1. trigonal AlCo2Si2 (space group No. 164), +1% biaxial strain in the (0001) plane: PBEsol+DMFT largest persistent d-electron local moment in the paramagnet 0.038 μB, largest instantaneous d-electron local moment 1.290 μB, quasiparticle mass renormalisation 1.190